Calculated properties

Formula	Case	Method	In-Sb distance (bond to the leaving group) [Å]	Magnitude of the imaginary frequency [cm-1]
second transition-state structure for breaking the In-Sb bond between InCl$_2$(H$_2$O) and SbH$_2$ in an InSb cluster model through acid hydrolysis by H$_3$O⁺ in aqueous solution	3 further explicit waters, etchant at 1 mol/L, hydrolysis; at this point: In-Sb breaks	B3LYP-D4/C-PCM	3.794	32